crystal; system; functional; remark; energy relative to AbA Ba stacking [meV per unit cell]; perpendicular distance between facing atomic planes of neighbouring layers [Å]; potential step (top vacuum minus bottom vacuum) [mV]
bilayer of boron phosphide on MoSSe (S-Mo-Se from the bottom) with its upper layer shifted 5/12 of the cell's long diagonal from AbA Ac stacking; sites lettered from the bottom, anions in capitals, strained to a common lattice, AbA Ba is at 1/3; r²SCAN+rVV10; not checked against measurements; 0.44; 3.634; 837.5